First-principles data

Ba7Ir2O12(O2) in C2
functional: DFT-r2SCAN
ΔHf: -2.21 eV per atom

Ti2Ni3Bi3 in P3m1
functional: r2SCAN+rVV10
ρ_calc: 9.32 g cm⁻³
E_hull (compound itself excluded from the hull): 185 meV/atom
atomisation energy per atom: 4.15 eV per atom
N(EF): 0.70 per eV per atom

V2CuSn in C2/m
functional: DFT-r2SCAN
site magnetic moment (max.): 1.26 μ_B
saturation magnetization: 0.02 T
magnitude of the spin polarisation of the Fermi-level density of states: 3 %
min(E_non-FM) − EFM: -74 meV per magnetic atom

Y2TiN2 in P21/m
functional: DFT-r2SCAN
ΔHf: -1.52 eV per atom

Nb4Si in P4/nmm
functional: DFT-r2SCAN
V/N: 17.1 Å3/atom

Fe3SnSi in P4/nmm
functional: DFT-r2SCAN
remark: the magnetic order is undecided
site magnetic moment (max.): 2.72 μ_B
saturation magnetization: 0.00 T
magnitude of the spin polarisation of the Fermi-level density of states: 0.00 %
min(E_non-FM) − EFM: -1 meV per magnetic atom

WReC2(10-11) surface in P63/mmc
functional: DFT-r2SCAN
surface energy γ: 3.47 J/m2

Cs2KLi2I5 in C2/m
functional: DFT-r2SCAN
shear modulus: 6 GPa
modulus of elasticity: 16 GPa

YB in Cmcm
functional: DFT-r2SCAN
ΔHf: -0.44 eV per atom

Co6Be7Al3 in P4/mmm
functional: DFT-r2SCAN
shear modulus: 134 GPa
modulus of elasticity: 324 GPa

Al5BiP4 in I-4
functional: r2SCAN+rVV10
net magnetization: 0.00 μ_B/atom

Ag2NbSbO6 in C2/m
functional: DFT-r2SCAN
ρ_calc: 6.16 g cm⁻³
atomisation energy per atom: 4.78 eV per atom